First-principles data

rutile TiO2 (#136), substitutional hafnium impurity at the titanium site, defect charge of 0
functional: r2SCAN
remark: such values missed their lab check, which had only other elements
ΔE_B(Ti 2p) relative to the perfect crystal (initial state, mean of 2 atoms 3.0 Å from the defect centre): -0.10 eV